Task: estimate the HSE result for BaSiS3 (C2/m).
Answer: calculated density 3.384 g/cm3, average distance from each atom to its closest neighbor 2.326 Å, lattice parameter a 11.13 Å, unit-cell parameter b 8.984 Å, c-axis lattice parameter 5.144 Å and β angle of the conventional unit cell 93.31 °